DFT-HSE06 gives TiWCrC3 in P3m1 a computed band gap of 0.00 eV.

AM05 gives tetragonal InGaTe2 in #123 (at 6 GPa) a volume of 24.6 Å³ per atom.

DFT-PBEsol gives cubic GaSe in #225 (remark: without LO-TO splitting) a top optical phonon of 107 cm⁻¹. Measurements on GaSe (ε, P-6m2) find a highest zone-centre phonon of 308 cm⁻¹ (298 K, A1' mode, Raman).

PBEsol+D3 predicts that monoclinic MgBeGe2As2P2 in #5 has a mean electron mass of 0.20 electron masses.

DFT-PBEsol predicts that cubic Hf2MoPt in #225 has an energy of formation of -0.64 eV per atom.

PET-OMAD-S (machine-learned potential) predicts that Zr5MoC2N4 in P-6m2 has a volume of 11.7 Å³ per atom.

r²SCAN+D3(BJ) predicts that orthorhombic Rb2Cu2TeSe in #38 (remark: without LO-TO splitting) has a top optical phonon of 320 cm⁻¹.

DFT-PBEsol predicts that tetragonal Mg2PbSiP4 in #82 has a bulk modulus of 63 GPa.

DFT-r2SCAN gives Mg2Ga3AlO8 in R3m (-2.25% biaxial strain in the (0001) plane) a strain normal to the (0001) plane of 1.416 %.

DFT-r2SCAN gives Y2Se3 in C2/c a lattice constant a of 7.191 Å, a lattice constant b of 12.13 Å, a lattice constant c of 7.051 Å, a density of 4.759 g/cm³, a mean distance to the nearest neighbour of 2.828 Å and a β of the conventional cell of 109.7 °. In the lab, Y2Se3 (Fddd) shows a density of 5.13 g/cm³.

SevenNet-l3i5 (machine-learned potential) gives tetragonal Sc3AlN4 in #139 (-1% biaxial strain in the (001) plane) an energy relative to the unstrained cell of 2.787 meV/atom and a mean in-plane stress, positive in tension of -4.195 GPa.

SevenNet-l3i5 (machine-learned potential) gives tetragonal Mn2GeS4 in #121 (remark: doubtful: it relaxed to a cell whose proportions differ from the given one's by over 8%) a lowest optical phonon at the zone centre (negative if imaginary) of 89.11 cm⁻¹.

DFT-PBEsol predicts that monoclinic CsBe2Cl5 in #5 has a bulk modulus of 12 GPa.

r²SCAN+SOC gives tetragonal La2AgCu in #123 an energy of formation of -0.19 eV per atom.

MACE-MPA-0 (machine-learned potential) gives monoclinic GaIn4As5 in #8 a highest zone-centre vibration of the computed cell of 230.1 cm⁻¹.

HLE17 predicts that rhombohedral SrNiF6 in #148 has a computed smallest direct gap of 2.071 eV.